crystal; case; functional; remark; initial-state In 1s core-level binding energy shift relative to the In average in the defect-free film [eV]; initial-state ΔBE(In 1s) vs. the same atom without the defect [eV]
amorphous In-Ga-Zn-O (In:Ga:Zn = 5:1:6); "In atom (bonded to 6 O; 3.31 Å from the defect) at an O vacancy with one H 2.6 Å away (charge -1; as H on metal; the missing O was bonded to 2 In and 2 Zn; the metals nearest to the vacant site are In at 1.6 Å, In at 1.9 Å, Zn at 2.6 Å, Zn at 2.7 Å and Zn at 2.9 Å)"; DFT-r2SCAN; "not checked against measurements; a learned potential made the glass; it may ionize in a larger cell; metals trap two of the electrons, and in HSE06 such forms are almost never as stable as charge +1; without the cell's charged background, about 0.2 eV higher per unit of positive charge; with the core hole its sign may differ"; -0.14; 0.07
amorphous InGaZnO4 (cooled at 3 K/ps); "In atom (with a share of the trapped electrons; neighbours O at 2.24, 2.29 and 2.39 Å; nearest metal Zn at 3.03 Å; 4.14 Å from the defect) at interstitial H (charge -1; as a hydroxyl; nearest metals Ga at 2.4 Å, Ga at 2.4 Å, Zn at 2.6 Å, Ga at 3.2 Å and Ga at 3.3 Å)"; DFT-r2SCAN; "not checked against measurements; a learned potential made the glass; it may ionize in a larger cell; metals trap two of the electrons, and in HSE06 such forms are almost never as stable as charge +1; without the cell's charged background, about 0.2 eV higher per unit of positive charge; with the core hole its sign may differ"; 0.11; -0.23